[HSE06@PBE] LiC [Immm, No. 71], +1% biaxial strain parallel to (001): calculated Eg (direct) = 4.730 eV
[GW (G₀W₀@PBE)] zinc-blende aluminium phosphide, +1.6% biaxial strain parallel to (111): calculated Eg (direct) = 3.586 eV; vs measured: unstrained AlP (F-43m): smallest direct gap 3.62 eV
[GGA-PBEsol] ZnCd5S5Se [P2, No. 3], +1.5% axial strain in the [001] direction: calculated Eg (direct) = 0.967 eV
[PBE0@PBE] Li5PO [F-43m, No. 216]: calculated Eg (direct) = 2.063 eV